Simulation summary

| Crystal | Space group | Functional | Remark | Formation energy per atom [eV per atom] |
|---|---|---|---|---|
| Al₅W₂ | No. 127 | DFT-HSE06 | doubtful: it includes the strain energy of another functional's geometry | -0.10 |